Calculations on cobalt aluminum silicide (Co2AlSi) [Fm-3m, no. 225] with r2SCAN meta-GGA yield an electronic DOS in a window of about ±0.2 eV centered on the Fermi energy of 0.253 states/eV per atom, a ⟨vF⟩ of 7.146 10⁵ m/s, a spin polarisation of the electronic states near the Fermi level of 54.99 % and a largest local spin magnetic moment μ_spin of 0.735 μB.

Calculations on Sr2BiSbO6 [R-3] with SevenNet-0 (machine-learned potential) yield a cell volume per atom of 15.3 Å3/atom.